splitting of the silicon–hydrogen bond of Si(SiH₃)₃–H (a cluster mimicking silicon) by the F⁻ anion in water, no extra explicit H2O, [etchant] = 1 M, associative mechanism | ωB97M-V/SMD//B3LYP-D4 (remark: this method missed its lab check; no saddle was found, so a constrained structure stands in for it; with so few waters the separated reactants lie too high, so the etchant seems too reactive) | electronic energy of TS2 (Si-H bond cleavage) relative to the separated reactants: 53.7 kJ mol⁻¹
the aqueous cleavage of the Si-O bond of SiF3-OSn(OH)3 (a cluster model of a silicate of Sn) by acid hydrolysis with H3O⁺, 3 further explicit waters, etchant at 1 mol/L, associative path | ωB97M-V/SMD//B3LYP-D4 (remark: this method missed its lab check; a structure keeps a stray imaginary mode; includes the metal's uptake of water; the metal may hold too few waters; forms with a further bridge, which can be much lower, were left out) | electronic energy of the second transition state (2 hydrogen transfers) with respect to the isolated reactants: -82.7 kJ mol⁻¹